Calculated properties

compound, case, functional, remark, result
wurtzite-structure GaN with 8.33% of its cation sites occupied by In, "(0001) layer biaxially strained by 0%, one Ga44In4N48 quasirandom cell, no configurational averaging", r²SCAN+rVV10, not checked against measurements, longitudinal sound speed along c at open circuit 7.89 km/s
gaseous Ru(C4H6)(CO)3⁺, "doublet, cation of: (butadiene)tricarbonylruthenium", ωB97X-D3(BJ), -, shortest Ru-C distance (center to ligand) 1.946 Å; longest Ru-C distance (center to ligand) 2.289 Å; C-Ru-C angle 94 degrees; smallest C-Ru-C4H6 angle 104 degrees; largest C-Ru-C4H6 angle 130 degrees